Simulation summary

r2SCAN+rVV10 predicts that a substrate-free Hf0.5Zr0.5O2 film with a thickness of 8 cation layers, cut parallel to the (011) plane of the polar Pca21 crystal (polar axis [001], Hf planes alternating with Zr planes, adsorbed F⁻ (positive face) and H⁺ (negative face), each at a coverage of 1 per 37 Å²) (remark: not checked against measurements) has a surface stress component parallel to the 5.25 Å lattice vector (positive = tensile) of -0.15 N/m, a surface stress component perpendicular to the 5.25 Å axis (positive in tension) of 3.64 N/m and an absolute value of the shear surface stress τ_xy with x parallel to the 5.25 Å lattice vector of 0.04 N/m.
r2SCAN+rVV10 gives an m-HfO2 (110) slab in vacuum (P21/c, 6 cation layers) (without adsorbed species) (remark: not checked against measurements) a surface stress component parallel to the 5.25 Å lattice vector (positive = tensile) of -2.41 N/m, a surface stress component perpendicular to the 5.25 Å axis (positive in tension) of 1.75 N/m and an absolute value of the shear surface stress τ_xy with x parallel to the 5.25 Å lattice vector of 0.17 N/m.